Formula, System, Theory, Remark, Threshold Xe ion energy for any lasting displacement damage [eV], Electron beam energy threshold for any lasting displacement damage [keV]
AlF3 (aluminum fluoride), "Al PKA, α-AlF3 structure, bonded to 6 F, 176-atom cell at 0 K, kicked about 3° off [11-20], 38° from pointing at a bonded neighbour, on a line that passes 0.2 Å from the Al atom 4.8 Å ahead", r2SCAN molecular dynamics, not checked against measurements; from the kinematics of one head-on collision with a free atom, 104, 490
InGaAs2 (indium gallium arsenide), "In PKA, CuAu-ordered zinc blende structure, bonded to 4 As, 144-atom cell at 0 K, kicked along [1 0.68 -0.52], 62° from pointing at a bonded neighbour, on a line that passes 1.3 Å from the As atom 4.7 Å ahead", r2SCAN molecular dynamics, not checked against measurements; from the kinematics of one head-on collision with a free atom, 10.4, 393